First-principles data

PbPt10Sn [#47] was studied in r2SCAN+rVV10, where its volume equals 16.0 A^3/atom.